DFT-HSE06 predicts that the Ti–Si complex (Ti$_{Si}$–Si$_{C}$) in 4H-SiC in P6$_3$mc, No. 186 (4H polytype, charge -1, spin 1/2, on the quasi-cubic site of C and the quasi-cubic site of Si, about Cs symmetry, nucleus: C with 4 Si at 1.87 to 1.89 Å, 3.99 Å from the atom with the most spin, mean of 2 alike) has a principal ¹³C hyperfine coupling constant of smallest magnitude of 19.4 MHz, an intermediate-magnitude principal value of the ¹³C hyperfine tensor of 19.7 MHz, a largest-magnitude principal component of the carbon-13 HFC tensor of 22.7 MHz and a part of the ¹³C hyperfine constant a$_{iso}$ due to core-electron spin polarization of -0.51 MHz.
DFT-HSE06 predicts that the H–S complex (H$_{i}$–S$_{C}$) in C in Fd$\bar{3}$m, No. 227 (charge 0, spin 1/2, about Cs symmetry, nucleus: C with 4 C at 1.53 to 1.56 Å, 3.06 Å from the atom with the most spin, mean of 2 alike) has a principal ¹³C hyperfine coupling constant of smallest magnitude of 35.7 MHz, an intermediate-magnitude principal value of the ¹³C hyperfine tensor of 36.0 MHz, a largest-magnitude principal component of the carbon-13 HFC tensor of 38.2 MHz and a part of the ¹³C hyperfine constant a$_{iso}$ due to core-electron spin polarization of 0.47 MHz.